Computed values

1. Cu$_2$InGaTe$_4$ (I$\bar{4}$, No. 82): DFT-PBEsol cell volume per atom 29.4 Å3/atom